DFT results

Formula	Space group	System	Method	Remark	Substitutional energy [eV]
Ti2MoGe6	C222	Nb substituting for Ti, 1 in 8	PBEsol	-	0.30
Si2GeSn	P2/m	substitutional Al impurity at the Si site (next to 1 Ge and 3 Si), substitution level 1/16	SOGGA	-	-0.12
TaMoS3Te	Pm	substitutional Cl impurity at the S site (site 1 of 6), substitution level 1/12	HSE06+D3(BJ)	-	0.81
TaRuCoAl intermetallic	F-43m	substitutional Ir impurity at the Co site, substitution level 1/8	HSE06	-	-1.38
Al4P3As	P3m1	Si substituting for As, 1 in 4	PET-OMat-S (machine-learned potential)	-	1.95
orthorhombic lanthanum lutetium oxide	-	substitutional Hf impurity at the Lu site, substitution level 1/8	HSE06	doubtful: two programs disagree under PBEsol	2.01
BeGePAs	I2_12_12_1	substitutional C impurity at the P site, substitution level 1/16	r2SCAN	doubtful	2.55
Ag2HgSnSTe3	Cm	Ge substituting for Sn, 1 in 4	LDA	doubtful: it includes the strain energy of another functional's geometry	0.32